Calculated properties

NbGdNaKO₅ in P4/nmm | r²SCAN | mean Gd spin magnetic moment including the spin polarization it induces 7 μB
NiMg₁₄CuO₁₆ in Pmmm | r²SCAN | mean Cu spin magnetic moment including the spin polarization it induces 0.86 μB | mean Ni spin magnetic moment including the spin polarization it induces 1.86 μB